With MACE-MPA-0 (machine-learned potential), we obtain for RbInO2 (space group R3m) a formation energy of -1.6 eV per atom.